Calculated properties

Task: estimate the LDA result for NiO (Fm-3m) (remark: doubtful).
Answer: density of states within about 0.4 eV of the Fermi level 1.059 states/eV per atom

Q: What does revTPSS give for a C_B center in YB6 (Pm-3m) (16.7% C)?
A: The density of states within about 0.4 eV of the Fermi level is 0.236 states/eV per atom.

Q: What does r²SCAN+SOC give for TaNbCN (Pmm2)?
A: The density of states within about 0.4 eV of the Fermi level is 0.497 states/eV per atom.

Q: What does rev-vdW-DF2 give for TiPt2Se6 (P-3m1) (remark: doubtful: the average over energy may be far from the value at the Fermi level itself, and can even change the other way)?
A: The density of states within about 0.4 eV of the Fermi level is 0.286 states/eV per atom.

Task: estimate the PBEsol result for Mg6CrZnO8 (P4/mmm).
Answer: density of states within about 0.4 eV of the Fermi level 0.074 states/eV per atom, spin polarisation near the Fermi level 66.26 % and largest spin moment on one atom 2.992 μB

Q: What does LAK give for ZrWS2Se2 (P3m1)?
A: The density of states within about 0.4 eV of the Fermi level is 0.172 states/eV per atom.

Task: estimate the PBE result for a Br_Se center in PtSeTe (P3m1) (1 in 9) (remark: doubtful: it relaxed to a cell whose proportions differ from the given one's by over 8%).
Answer: density of states within about 0.4 eV of the Fermi level 0.335 states/eV per atom

Q: What does PBE give for Ta substituting for Y in YAg2 (I4/mmm) (1 in 9)?
A: The density of states within about 0.4 eV of the Fermi level is 0.405 states/eV per atom.